Formula, Space group, System, Method, Result
GaAl2InAs2Sb2, Pm, -1.5% biaxial strain in the (010) plane, r2SCAN meta-GGA, maximum first-shell As–neighbour separation r_max 2.615 Å; relative change in the (010) interplanar spacing 1.046 %
AlGa3PAs3, Pmm2, +0.75% uniaxial strain along [010], r2SCAN meta-GGA, maximum first-shell As–neighbour separation r_max 2.452 Å; average Poisson strain -0.169 %
B4AlSb3As2, Imm2, +1.5% uniaxial strain along [001], r2SCAN meta-GGA, maximum first-shell As–neighbour separation r_max 2.203 Å; average Poisson strain -0.321 %
AlIn3As3Sb, Pmm2, at 1.5 GPa, HSE06 hybrid DFT, maximum first-shell As–neighbour separation r_max 2.651 Å; dilatation ΔV/V -2.446 %
BAlAs2, Pmm2, -1.5% biaxial strain in the (001) plane, HSE06 hybrid DFT, maximum first-shell As–neighbour separation r_max 2.411 Å; relative change in the (001) interplanar spacing 1.142 %
Na2CuAs, Cmcm, -2% uniaxial strain along [001], HSE06 hybrid DFT, maximum first-shell As–neighbour separation r_max 2.340 Å; average Poisson strain 0.544 %
AlIn4PAs4, Imm2, -, HSE06 hybrid DFT, maximum first-shell As–neighbour separation r_max 2.635 Å
Pb2CuAs3, Cc, +1.5% biaxial strain in the (010) plane, r2SCAN meta-GGA, maximum first-shell As–neighbour separation r_max 2.405 Å; relative change in the (010) interplanar spacing -1.155 %
AlGa3NAs3, Pm, -0.5% biaxial strain in the (001) plane, r2SCAN meta-GGA, maximum first-shell As–neighbour separation r_max 2.562 Å; relative change in the (001) interplanar spacing 0.286 %
AlIn3Sb2As2, C2, at 1 GPa, HSE06 hybrid DFT, maximum first-shell As–neighbour separation r_max 2.650 Å; dilatation ΔV/V -1.767 %
PbCuAsO4, P-1, -, r2SCAN meta-GGA, maximum first-shell As–neighbour separation r_max 1.711 Å
La2Sc3P4As, Imm2, -, r2SCAN meta-GGA, maximum first-shell As–neighbour separation r_max 2.982 Å
Cs2Al2As2S, C2/m, at 6 GPa, HSE06 hybrid DFT, maximum first-shell As–neighbour separation r_max 2.466 Å; dilatation ΔV/V -14.18 %
AsSBr, P-1, -, rVV10, maximum first-shell As–neighbour separation r_max 3.087 Å
Ga3InAs4, Pmm2, -0.5% biaxial strain in the (010) plane, HSE06 hybrid DFT, maximum first-shell As–neighbour separation r_max 2.618 Å; relative change in the (010) interplanar spacing 0.283 %
AsF4, P1, -, rVV10, maximum first-shell As–neighbour separation r_max 1.944 Å